Simulation summary

r2SCAN + spin-orbit coupling predicts that SrIn2SnBr6 in R3 has a magnitude of the valence-band spin splitting of 10 meV, a VB spin-splitting coefficient α of 0.11 eV Å, a spin-orbit-induced spin splitting in the conduction band of 0.00 meV and a k-linear conduction-band spin-splitting coefficient of 0.08 eV Å.
r2SCAN + spin-orbit coupling gives Mg3Cd2O4(OH)2 in P-3m1 a magnitude of the valence-band spin splitting of 0.00 meV, a VB spin-splitting coefficient α of 0.00 eV Å, a spin-orbit-induced spin splitting in the conduction band of 0.00 meV and a k-linear conduction-band spin-splitting coefficient of 0.00 eV Å.
r2SCAN + spin-orbit coupling gives KSnF3 in P-1 a magnitude of the valence-band spin splitting of 0.00 meV, a VB spin-splitting coefficient α of 0.00 eV Å, a spin-orbit-induced spin splitting in the conduction band of 0.00 meV and a k-linear conduction-band spin-splitting coefficient of 0.00 eV Å.
r2SCAN + spin-orbit coupling gives K2S2O6 in P321 a magnitude of the valence-band spin splitting of 0.00 meV and a spin-orbit-induced spin splitting in the conduction band of 0.00 meV.